DFT results

At the r2SCAN+rVV10 level, cubic Ti₂TcOs intermetallic [Fm3̄m, #225] shows a rigidity modulus of 108 GPa and an elastic modulus of 283 GPa.
At the LDA level, Hf8GeTe7Se32 [C2/m] shows a bulk modulus B0 of 36 GPa.
At the r²SCAN level, the (101) facet of orthorhombic LiSrAs (lithium strontium arsenide) [Pnma, #62] shows a surface energy of 0.75 J m-2.
At the G0W0 from HSE06 level, rhombohedral HgCdTeSe [R3m, #160] (start: HSE06) shows a min. Eg^dir (G0W0, HSE06 start) of 0.59 eV and an Eg^dir − Eg (HSE06+G0W0) of 0.00 eV.